Calculated properties

| crystal | space group | system | functional | remark | axial hyperfine parameter b of ⁹¹Zr (defined by A∥ = a + 2b) [MHz] |
|---|---|---|---|---|---|
| monoclinic ZrO2 | P21/c | Ga on Zr's site next to a vacancy of O, charge 0, spin 1/2, on the O site with 3 Zr at a mean 2.09 Å, about C1 symmetry, nucleus: Zr with 6 O at 2.04 to 2.28 Å, 3.48 Å from the atom with the most spin | DD-PBE0 on HSE06 geometries | hardly checked against measurements for such a metal; this charge is never the stable one; the orbital term is left out, and may be large; the isotropic part lacks core polarization | -9.89 |